Computed values

We ran optB88-vdW//rev-vdW-DF2 on the surface step CCH$_2$CH$_2$CO* + O* → CCHCH$_2$CO* + OH* on the (0001) face of ruthenium (remark: the same calculation in rev-vdW-DF2 missed its lab check) and found that its activation barrier with respect to the separately adsorbed reactants is 1.67 eV. We ran LAK on r2SCAN geometries on F-43m 3C-SiC with N impurities filling 3.12% of the Si sites (N_N = 1.5×10²¹ cm⁻³) (periodic impurity array (q = 0), undoped r2SCAN latt. params., site sym. 3m, w/o SOC) (remark: not checked against measurements; the valence band edge is ill-defined) and found that its calculated average energy above E$_v$ of the dopant-induced gap band in the minority-spin channel is 0.41 eV, its calculated lower edge of the minority-spin impurity band in the gap relative to the VBM is 0.12 eV, its calculated in-gap IB maximum, E$_{max}$ − E$_v$ (minority spin) is 0.62 eV, its degree of filling of the minority-spin dopant band in the forbidden gap is 100 %, its in-gap IB weight on N (minority spin, ↓) is 23 % and its contribution from the neighbours of N to the impurity band in the band gap (minority spin) is 25 %. When the removal of one surface atom as SiF(g) on one-OH-one-H-per-dimer Si(100)-(2×1) with all OH on the same side of the row, after 0.8 nm⁻² of the OH is displaced by F (1.18 nm² slab cell) is calculated with r2SCAN+rVV10 (remark: not checked against measurements; an upper bound), the ΔE$_{removal}$ at the most favorable site found, with any ligands drawn from the surface is 6.25 eV. When the gas-phase dissociative electron attachment e⁻ + Ru(acac)2 → Ru(acac)⁻ + acac (acac: acetylacetonato) is calculated with PBE0-D3(BJ)//ωB97X-D3(BJ) (remark: not checked against measurements), the thermochemical threshold E$_{th}$(0 K) is 3.84 eV.